First-principles data

- Co3FeS8 (R-3, No. 148): r²SCAN largest atom-resolved magnetic moment 1.06 μ_B, saturation magnetization 0.21 T, magnitude of the spin polarisation P at the Fermi energy 100 %, energy gain of the FM state over the most stable alternative spin configuration 49 meV per magnetic atom
- Ca2CdAs2 (Cm), C on As's site: r2SCAN+rVV10, against HSE06's band edges deepest-level depth for C 0.21 eV, carbon acceptor depth relative to the valence band edge 0.21 eV
- Ho2Ir3Ga9 (310) (Cmcm, No. 63): r²SCAN vacuum work function 3.70 eV
- NaCuTe2 (P2_1/c, No. 14): r²SCAN magnetization M 0.00 μ_B/atom
- CdZn4O5 (I-4m2, No. 119): r²SCAN ΔE_f -1.52 eV per atom
- LaWN3 (12-32) (R3c, No. 161): HSE06, as a correction to r2SCAN+rVV10 (remark: from the mean of two unlike faces) HSE06 ionization potential 5.07 eV, electron affinity χ calculated with HSE06 3.15 eV
- Pb4SnTeS4 (R3m): HSE calculated min. direct gap 0.72 eV, calculated band gap with SOC 0.25 eV
- Sm3TaO7 (C222_1, No. 20): HSE (remark: 4f levels left out) calculated band gap 5.12 eV
- PrIrGe (Pnma, No. 62): r²SCAN density ρ 11.14 g/cm^3, formation energy ΔE_cp relative to the most competing phases 25 meV/atom, N(E_F) 0.37 per eV per atom
- AgHg2GaS4 (001) (I-42m, No. 121): r²SCAN surface formation energy 0.18 J/m2
- ErTi2Fe9 (R-3m, No. 166): r²SCAN (remark: 4f moments left out) largest atom-resolved magnetic moment 2.65 μ_B, saturation magnetization 1.24 T, magnitude of the spin polarisation P at the Fermi energy 32 %
- InIr2O6 (P2_1/m, No. 11): HSE calculated min. direct gap 0.63 eV
- MgHg2Se3 (Imm2), temperature: 300, doping: 20: a constant relaxation time in r2SCAN with spin-orbit coupling constant-relaxation-time thermoelectric power for 10²⁰ holes/cm³ at 300 K 143 uV/K
- ilmenite-type CuVO3 (R-3): r2SCAN+U density ρ 5.35 g/cm^3, formation energy ΔE_cp relative to the most competing phases 15 meV/atom
- CuCdGaS3 (Cm, No. 8): the study of doping limits (r2SCAN, against HSE06's band edges) E_C − E_F at the n-type doping limit 0.14 eV, lowest Fermi level attainable by p-type doping, referenced to the VBM -0.07 eV, higher of the two doping limits, each measured into the gap from its band edge 0.14 eV
- Cd5OS4 (I-4, No. 82): a fit to the RPA's screening (on r2SCAN's bands) range-separation parameter μ 1.23 Å⁻¹
- NaBeAs (P63/mmc): r²SCAN density ρ 3.18 g/cm^3, formation energy ΔE_cp relative to the most competing phases -113 meV/atom, cohesive energy E_c 3.12 eV per atom [lab value: density = 3.16 g/cm³ (Ni2In type, directly measured density)]
- Lu11Y12PdO24(O2)12 (Cm, No. 8): HSE calculated band gap 2.21 eV
- Hf5GaSn3 (11-22) (P6_3/mcm, No. 193): r²SCAN surface formation energy 1.64 J/m2
- zinc-blende SnC (F-43m, No. 216): r²SCAN V/N 16.1 A^3/atom
- ZnAl2GeN4 (Pmn21): HSE calculated min. direct gap 4.40 eV, calculated band gap with SOC 4.40 eV
- L12 HfAl3 (Pm-3m), interstitial S: r²SCAN (remark: sensitive to the k-mesh) S binding energy (one added atom) -2.64 eV
- Sn3WO6 (C2/c): HSE calculated min. direct gap 1.86 eV, density ρ 6.28 g/cm^3, formation energy ΔE_cp relative to the most competing phases 190 meV/atom
- Rb2Pb2Te3 (Pnma), (001) surface: r2SCAN+rVV10 ionization potential (IP) 3.87 eV